Calculated properties

formula, space group, measured, theory, calculated band gap [eV]
LiBeAlO3, P63mc, -, DFT-HSE06, 8.8
Ba2LuNbO6, Fm-3m, -, GW (G₀W₀@r2SCAN), 4.9
chalcopyrite lithium aluminum ditelluride, -, -, HSEsol, 3.0
thallous chloride (TlCl), P213, TlCl (Pm-3m): band gap = 3.22 eV (indirect), DFT-HSE06, 3.5